Calculated properties

crystal  space group  system  theory  result
C17H17BrN2  P-1  -  r²SCAN+rVV10  average partial charge on carbon by Bader partitioning 0.09 e; average partial charge on hydrogen by Bader partitioning 0.04 e; average partial charge on nitrogen by Bader partitioning -1.08 e; average partial charge on bromine by Bader partitioning -0.09 e
CuSrSb  P63/mmc  121Sb Mössbauer resonance  r²SCAN+rVV10  antimony isomer shift referenced to InSb 2.00 mm/s; Sb quadrupole coupling constant 2.69 mm/s; antimony electric field gradient (V_zz) -6.13 ×10²¹ V/m²; η_Q(Sb) 0.00
InScZnSe3  Cmcm  -  r²SCAN+rVV10  occupation n_3d per Zn atom 10; occupied Zn 3d band centre relative to the VBM -7.35 eV; occupation n_3d per Sc atom 1.7; occupation n_5s per In atom 1.9; occupied In 5s band centre relative to the VBM -3.23 eV; occupation n_5p per In atom 1.0
RuNa2O4  P21/c  -  HSE06  calculated band gap 2.45 eV
Zr2S3  C2/m  -  r2SCAN  average Bader volume of Zr 13.1 Å3; average Bader volume of S 25.4 Å3
Sc3SbTe3  I4132  -  r²SCAN+rVV10  average partial charge on scandium by Bader partitioning 1.65 e; average partial charge on antimony by Bader partitioning -1.58 e; average partial charge on tellurium by Bader partitioning -1.13 e
AuPdAg2Cl6  P1  -  r²SCAN+rVV10 shifted to the HSE06 gap  calculated offset of the absorption onset above the band gap 0.04 eV; photon energy at which the direct absorption coefficient reaches 10 μm⁻¹ 2.04 eV; ideal PCE at 0.5 μm absorber thickness (direct transitions only) 27.1 %
FeY3  Pnma  -  r2SCAN  average partial charge on yttrium by Bader partitioning 0.92 e; average partial charge on iron by Bader partitioning -2.66 e